Simulation summary

Si at the [1-100](11-22) STGB in hcp Ru (tilt axis [1-100], boundary plane (11-22)), replacing the least crowded ruthenium atom, one solute atom for every 0.95 nm²; DFT-r2SCAN (remark: this method missed its lab check); E_seg relative to a substitutional site in bulk Ru (negative if bound): -0.21 eV